| Compound | Space group | System | Functional | Result |
|---|---|---|---|---|
| triclinic Ag8Cu8Zn7HfSn8Se32 | P1, No. 1 | - | r²SCAN+rVV10 | ρ_calc 5.80 g/cc; formation energy with respect to competing phases 63 meV atom⁻¹; cohesion energy 3.41 eV per atom |
| quaternary Heusler MnCoNiSn | - | - | r2SCAN meta-GGA | ρ_calc 8.79 g/cc; formation energy with respect to competing phases -14 meV atom⁻¹; cohesion energy 4.18 eV per atom; DOS at EF 0.22 per eV per atom |
| tetragonal Pd6PtZn2 | P42/mnm, No. 136 | - | r2SCAN meta-GGA | ρ_calc 12.17 g/cc; formation energy with respect to competing phases 18 meV atom⁻¹; cohesion energy 4.01 eV per atom; DOS at EF 0.88 per eV per atom |
| Fe2P-type Pt2Ge | - | treated as non-magnetic | r2SCAN meta-GGA | ρ_calc 16.55 g/cc; cohesion energy 5.44 eV per atom; DOS at EF 0.19 per eV per atom |